Simulation summary

Within r2SCAN meta-GGA, N on O's site next to Si on Ga's site in InGaZnO4 in P2/m (Ga and Zn ordered in rows, charge +1, C1 symmetry, local vibrational mode: the 3rd highest of 4) is found to have a fractional contribution to the kinetic energy of the mode from one oxygen atom located 1.69 Å from the defect silicon of 0.34, a kinetic energy distribution (KED) fraction for the N atom in the defect of 0.25, a fractional contribution to the kinetic energy of the mode from one oxygen atom located 1.67 Å from the defect silicon of 0.24, a fractional contribution to the kinetic energy of the mode from one oxygen atom located 1.64 Å from the defect silicon of 0.12 and a kinetic energy distribution (KED) fraction for the Si atom in the defect of 0.02.
Bis(ethylcyclopentadienyl)ruthenium adsorbed on a full inhibitor layer of (dimethylamino)trimethylsilane (bound by SiMe3(NMe2) + H* → SiC3H9* + C2H7N; 2.8 per nm²) on amorphous SiO$_{2}$ film surface with an areal OH density of 4.1/nm² (slab cell with a surface area of 1.45 nm²) was studied in transition-state theory on ωB97M-V//r2SCAN+rVV10 (remark: not checked against measurements; one patch of a glass that a learned potential made; the slab has a lower form; with estimated vibrations), where its base-10 logarithm of the rate constant for desorption of the intact molecule in s⁻¹ at 150 °C equals 10.3, its base-10 logarithm of the rate constant for desorption of the intact molecule in s⁻¹ at 250 °C equals 11.8 and its base-10 logarithm of the rate constant for desorption of the intact molecule in s⁻¹ at 350 °C equals 12.8.